Simulation summary

- monoclinic NiPtSi<sub>2</sub> (P2<sub>1</sub>/m): HSE06 volume 13.4 Å³/atom
- tetragonal CuAuTiHf (P4mm): PBEsol density of states within about 0.4 eV of the Fermi level 0.549 states/eV per atom, shear modulus (Hill average) 68.40 GPa, Young's modulus (Hill average) 178.3 GPa, elastic constant C11 202.9 GPa, elastic constant C12 122.0 GPa, elastic constant C13 122.5 GPa
- rhombohedral Ni<sub>4</sub>Pd<sub>2</sub>Pt (11-20) surface (R3m), d<sub>slab</sub> = 4.0 Å: r2SCAN density of states within about 0.2 eV of the Fermi level 0.856 states/eV per atom, spin polarisation near the Fermi level -59.95 %, largest spin moment on one atom 1.153 μB
- rhombohedral Y<sub>2</sub>PTe (R-3m): LDA density of states within about 0.4 eV of the Fermi level 0.339 states/eV per atom
- orthorhombic CuYO<sub>3</sub> (Pnma): r2SCAN volume 11.3 Å³/atom
- tetragonal RhNb<sub>2</sub> (101) surface (I4/mcm), d<sub>slab</sub> = 10.0 Å: PBEsol surface energy 2.64 J/m2
- RbLiSnF6 (P312): HSE06 formation energy -2.86 eV/atom
- monoclinic CuYSrS<sub>3</sub> (P2<sub>1</sub>/m): r2SCAN shortest distance between two atoms 2.333 Å
- tetragonal MoV<sub>2</sub>TiO<sub>10</sub> (P4): HSE06 calculated widest gap near the Fermi level 2.600 eV, calculated gap between filled and empty levels 2.600 eV
- tetragonal Zn<sub>4</sub>Pt<sub>4</sub>Sr<sub>3</sub> (I-42m), neutral interstitial carbon atom, 33 atoms per supercell: HSE06 density of states within about 0.4 eV of the Fermi level 0.312 states/eV per atom
- Zr2Co2Sn (Cmmm): r2SCAN+rVV10 volume 17.2 Å³/atom
- KIrF6 (R-3m), (11-20) surface, 3.8 Å film: LDA work function 6.81 eV